Simulation summary

When silver substituting for cadmium in MgCdGe2P4 (I-4, tetragonal) (on 1 of 5 sublattice sites) is calculated with PBEsol (remark: doubtful), the net spin magnetisation per cell is 0.230 μB and the maximum local spin moment is 0.025 μB.

We ran MACE-MPA-0 (machine-learned potential) on I substituting for Se (site 1 of 2) in ScSe (P63/mmc) (1 in 16) and found that its ΔE_sub is 2.42 eV.

When tin substituting for silicon in HfNi4Si2 (P4_2/mnm, tetragonal) (on 1 of 8 sublattice sites) is calculated with r²SCAN, the unit cell dimension a is 6.933 Å, the lattice constant c is 3.697 Å, the doped-site bond distance d_avg, averaged over the 6 nearest neighbours is 2.474 Å and the ΔV/V (per-atom volumes) is 2.948 %.

When lithium substituting for gallium (5-fold site) in Ba2ZnGa3Al4 (C222, orthorhombic) (on 1 of 9 sublattice sites) is calculated with r²SCAN, the electronic DOS in a window of about ±0.4 eV centered on the Fermi energy is 0.323 states/eV per atom.